A neutral vacancy on the nickel sublattice (V_{Ni}) (next to 8 Al) in tetragonal IrNi₃CuAl₅ (P4mm, tetragonal) (40-atom supercell) was studied in r2SCAN, where its N(E) within ~0.4 eV of E_F equals 0.306 states/eV per atom.

Within HSE06+D3, a sheet of monoclinic CoC₄N₂H₈O₄ (C2/m, monoclinic) (thickness of 2 layers) is found to have a magnetization M of 0.16 μB/atom.

orthorhombic Mg₃ZrPt₂ (Pmc2₁, orthorhombic) was studied in HSE06, where its calculated E_gap equals 0.00 eV.

Ta4W2Mo3 (P-3m1) was studied in PBEsol, where its N(E) within ~0.2 eV of E_F equals 0.544 states/eV per atom.